Simulation summary

Q: What does WC give for Lu6TeSSe (#8) (remark: doubtful: it includes the strain energy of another functional's geometry)?
A: The formation energy is -0.98 eV/atom.

Q: What does SevenNet-l3i5 (machine-learned potential) give for Mo6Ti7 (#166)?
A: The formation energy is -0.06 eV/atom.